Computed values

gas-phase ligand exchange Pt(CH3)3Cp + SiH2Cl2 → Pt(CH3)2CpCl + SiH2ClCH3 | transition-state theory with Eckart tunneling on r2SCAN-D4//ωB97X-D3(BJ) (remark: not checked against measurements; part of the path wasn't followed, so the barrier may be higher) | log10(k$_{∞}$/cm³ molecule⁻¹ s⁻¹) at 100 °C -39.7 | log10(k$_{∞}$/cm³ molecule⁻¹ s⁻¹) at 200 °C -34.7 | log10(k$_{∞}$/cm³ molecule⁻¹ s⁻¹) at 300 °C -31.4 | log10(k$_{∞}$/cm³ molecule⁻¹ s⁻¹) at 400 °C -29.0